Computed values

r²SCAN run on FeGeHf (P4/nmm) finished: theoretical band-gap energy = 0.00 eV
HSE run on PbS2SeSn2 (Cmc21), (100) surface, 11.3 Å slab finished: theoretical band-gap energy = 1.25 eV
HSEsol run on Cl2CuLi4N (Immm) finished: theoretical band-gap energy = 2.37 eV
HSE run on GeLa6S2Te3 (C2/m), (010) surface, 19.3 Å slab finished: theoretical band-gap energy = 0.00 eV
GGA-PBEsol run on CoNiRu2 (R-3m), (11-20) surface, 3.9 Å slab finished: theoretical band-gap energy = 0.00 eV
HSE run on CoRh (P4mm), (110) surface, 5.5 Å slab finished: theoretical band-gap energy = 0.00 eV
HSE run on O2Pb (C2/m), (001) surface, 8.4 Å slab finished: theoretical band-gap energy = 1.21 eV [experiment: bulk O2Pb (β, P42/mnm): optical gap = 1.7 eV]
GGA-PBEsol run on MgRh4Ge6 (I-42m) finished: theoretical band-gap energy = 0.00 eV
HSE run on Cu2SnSr (P63/mmc), (11-20) surface, 8.8 Å slab finished: theoretical band-gap energy = 0.00 eV
HSE12s run on HfTi2Al2, (100) film, about 7 Å thick (on the ordered crystal's own axes), with Mg for the outermost Al finished: theoretical band-gap energy = 0.00 eV
HSE run on LaHf2Ir2 (I4/mmm) finished: theoretical band-gap energy = 0.00 eV
r²SCAN run on Al2Ba3Ge2 (Immm), (100) surface, 4.3 Å slab finished: theoretical band-gap energy = 0.00 eV
GGA-PBEsol run on BeCdSeTe (P3m1) finished: theoretical band-gap energy = 1.19 eV
HSE06+D3(BJ) run on S5SeTe2Zr4 (Pm), atomically thin sheet, number of layers: 1 finished: theoretical band-gap energy = 0.56 eV
TASK run on AsHf2 (P-62m), (10-10) surface, 6.2 Å slab finished: theoretical band-gap energy = 0.00 eV
revPBE0 run on C3Ge3SiSn (Cm) finished: theoretical band-gap energy = 1.26 eV
HSEsol run on AsBiCa2 (P4/mmm), (110) surface, 7.5 Å slab finished: theoretical band-gap energy = 0.00 eV
r²SCAN run on AlTaY (P4/nmm) finished: theoretical band-gap energy = 0.00 eV
r²SCAN run on Mn5Nb6Ru (Immm), (001) surface, 12.9 Å slab finished: theoretical band-gap energy = 0.00 eV
WC run on At4Ba4Pb (C2/m), (110) surface, 9.6 Å slab finished: theoretical band-gap energy = 0.52 eV
HSE run on Co2Fe3Pd (P4/mmm), (110) surface, 5.8 Å slab finished: theoretical band-gap energy = 0.00 eV
HSEsol run on Zr8NO2, (10-10) film, about 12 Å thick (on the ordered crystal's own axes), with S for the outermost O finished: theoretical band-gap energy = 0.00 eV
HSE run on BaIrGa2 (R-3m), (11-20) surface, 4.3 Å film finished: theoretical band-gap energy = 0.00 eV
HISS run on Zr8Sn (I4/mmm), (110) surface, 13.6 Å film finished: theoretical band-gap energy = 0.00 eV
HSE run on AlO8ScTa2 (Cmmm), (010) surface, 10.1 Å slab finished: theoretical band-gap energy = 3.72 eV
HSE run on CoHfNiZr (Amm2) finished: theoretical band-gap energy = 0.00 eV
SOGGA run on NiRu4 (Immm) finished: theoretical band-gap energy = 0.00 eV
HSEsol run on CdNa2Se4Si (I-4), (100) surface, 10.0 Å slab finished: theoretical band-gap energy = 2.87 eV
TASK run on HfIrMoZr (F-43m), (110) surface, 4.6 Å slab finished: theoretical band-gap energy = 0.00 eV
TM run on thortveitite-type Sc2Ge2O7 (C2/m), (110) surface, 5.1 Å film finished: theoretical band-gap energy = 3.86 eV
HISS run on Al2NiTi (P3m1), (11-20) surface, 5.6 Å slab finished: theoretical band-gap energy = 0.00 eV
r²SCAN run on AlGaInP3 (Cc), (010) surface, 17.8 Å slab finished: theoretical band-gap energy = 1.57 eV